Simulation summary

formula & space group & method & result \\
\hline
ZrTaMnRu & P4mm & r²SCAN & volume per atom 15.8 Å³/atom \\
Sc$_3$MgZn$_8$ & P3m1 & r²SCAN & optical dielectric constant (real part, 633 nm) -9.6; imaginary dielectric function ε$_2$(633 nm) 20 \\
Pd$_2$BiSb & P$\bar{6}$m2 & r²SCAN & elastic tensor component C$_{11}$ 138 GPa; elastic tensor component C$_{12}$ 102 GPa; elastic tensor component C$_{13}$ 83.1 GPa; elastic tensor component C$_{33}$ 149 GPa; elastic tensor component C$_{44}$ 41.0 GPa \\
RbEu(SO$_4$)$_2$ & C2/c & r²SCAN & VB effective density of states at 300 K 9.7e+20 cm⁻³; ΔE to next VB (same spin) 0.00 eV; absolute VBM↑–VBM↓ separation 0.05 eV \\